According to DFT (r2SCAN), the (113) surface of Sc2CoAl8 (P4/mmm) (no spin) has a specific surface energy of 1.6 J m⁻².
According to DFT (r2SCAN), LaNi₄As₂(201) surface (P4₂/mnm, no. 136) has a specific surface energy of 1.1 J m⁻².
At the DFT (r2SCAN) level, the (10-10) surface of Cu3Mg2AsO6 (R-3c) shows a specific surface energy of 1.3 J m⁻².
At the DFT (r2SCAN) level, Fe₈Co₂Si(010) surface (C2/m, no. 12) shows a specific surface energy of 2.5 J m⁻².
According to DFT (r2SCAN), Cu₂BeGeSe₄(110) surface (I4̄2m, no. 121) has a specific surface energy of 0.5 J m⁻².
According to DFT (r2SCAN), ordered AgIn₀.₅Al₀.₅SeS(111̄) surface (C2, no. 5) has a specific surface energy of 0.4 J m⁻².
At the r2SCAN+rVV10 level, PrZnSbO(101) surface (P4/nmm, no. 129) shows a specific surface energy of 0.9 J m⁻².
According to DFT (r2SCAN), defect chalcopyrite HgGa₂S₄(102) surface has a specific surface energy of 0.5 J m⁻².
According to r2SCAN+rVV10, the (100) surface of PtInGe (P4/nmm) has a specific surface energy of 1.2 J m⁻².
At the r2SCAN+rVV10 level, Mg₆GaGe₂(101̄2) surface (P6̄2m, no. 189) (remark: perhaps lowered by a distortion) shows a specific surface energy of 1.0 J m⁻².
At the r2SCAN+rVV10 level, AgMn₃Cl₈(111) surface (C2/m, no. 12) shows a specific surface energy of 0.2 J m⁻².
According to r2SCAN+rVV10, LaGaTe₂(011) surface (P2₁/m, no. 11) has a specific surface energy of 0.6 J m⁻².
According to DFT (r2SCAN), SiTeS(302̄) surface (P1̄, no. 2) has a specific surface energy of 0.0 J m⁻².
At the DFT (r2SCAN) level, the (01-1) surface of RbAgPS3 (P-1) shows a specific surface energy of 0.1 J m⁻².
At the r2SCAN+rVV10 level, Ca₂AsI(0001) surface (R3̄m, no. 166) (remark: may be polar) shows a specific surface energy of 0.9 J m⁻².
At the DFT (r2SCAN) level, ordered ZnSe₀.₈S₀.₂(120) surface (I4̄, no. 82) shows a specific surface energy of 0.4 J m⁻².